amorphous Zn76Al12In12 oxide by r2SCAN meta-GGA (remark: a learned potential made the glass) -> static dielectric constant 11.8
melt-quenched amorphous germania by r2SCAN meta-GGA (remark: a learned potential made the glass) -> static dielectric constant 5.43
melt-quenched amorphous Sn17.6Zn13.7In7.8O60.8 by r2SCAN meta-GGA (remark: a learned potential made the glass) -> static dielectric constant 14.2
amorphous Al53Si47 oxynitride with 13% N by r2SCAN meta-GGA (remark: a learned potential made the glass) -> static dielectric constant 6.85
amorphous Si69Al20Zr11 oxide by r2SCAN meta-GGA (remark: a learned potential made the glass) -> static dielectric constant 5.34
amorphous Ge25Te75 by r2SCAN meta-GGA (remark: a learned potential made the glass) -> static dielectric constant 34.1
melt-quenched amorphous Hf–Ba–Ta–O (20.9 at.% Hf, 10.5 at.% Ba, 4.7 at.% Ta and 64 at.% O) by r2SCAN meta-GGA (remark: a learned potential made the glass) -> static dielectric constant 16.1
melt-quenched amorphous Si–La–O–N (37.8 at.% Si, 4.7 at.% La, 7.5 at.% O and 50.1 at.% N) by r2SCAN meta-GGA (remark: a learned potential made the glass) -> static dielectric constant 10.8
melt-quenched amorphous La–Al–O (26.4 at.% La, 13.6 at.% Al and 60 at.% O) by r2SCAN meta-GGA (remark: a learned potential made the glass) -> static dielectric constant 21.0
amorphous Al61Hf17La14Nb8 oxide by r2SCAN meta-GGA (remark: a learned potential made the glass) -> static dielectric constant 14.4
melt-quenched amorphous Hf–Zr–Al–O (13.5 at.% Hf, 13.5 at.% Zr, 7.6 at.% Al and 65.4 at.% O) by r2SCAN meta-GGA (remark: a learned potential made the glass) -> static dielectric constant 18.2
melt-quenched amorphous GeSiTeSe (atomic ratio Ge:Si:Te:Se = 25:8:14:53) by r2SCAN meta-GGA (remark: a learned potential made the glass) -> static dielectric constant 10.8